Simulation summary

Er(ClO<sub>4</sub>)<sub>3</sub>·H<sub>2</sub>O [P-1, triclinic] was studied in r2SCAN, where its elastic tensor component C<sub>44</sub> equals 20.4 GPa, its elastic tensor component C<sub>55</sub> equals 16.2 GPa, its elastic tensor component C<sub>66</sub> equals 13.6 GPa, its elastic tensor component C<sub>14</sub> equals -0.9 GPa, its elastic tensor component C<sub>15</sub> equals 1.2 GPa and its elastic tensor component C<sub>16</sub> equals -1.7 GPa.
Within r2SCAN, Co2Pd [Fd-3m] is found to have a saturation magnetization of 1.31 T and a Fermi-level spin polarization of -64 %.
Mo<sub>3</sub>Cr<sub>4</sub> [I4/mmm, tetragonal] was studied in r2SCAN, where its cell volume per atom equals 14 Å³ per atom.
Within r2SCAN, HgIr<sub>2</sub>S<sub>4</sub> [Fd-3m, cubic] is found to have a formation energy of -0.5 eV atom⁻¹.